Compound	System	Theory	Remark	Height above the topmost non-hydrogen atom of the adsorbate-free surface [angstrom]
α-cristobalite SiO2(101) with 2.4 OSiMe3 and 2.4 OH per nm²	Cl atom (in Cl2OS; bonded to S; Cl-S 2.43 Å) of reacted SOCl2 (turned into CH3Cl2OS (with CH3 from the slab, on Si)), coverage 0.61 per nm²	r2SCAN+rVV10	one of several forms of this termination; other products may be lower	1.0